First-principles data

SevenNet-l3i5 (machine-learned potential) predicts that a (100)-oriented Ga3Zr surface [#139] (5.9 Å slab) has a surface energy of 1.25 J/m2.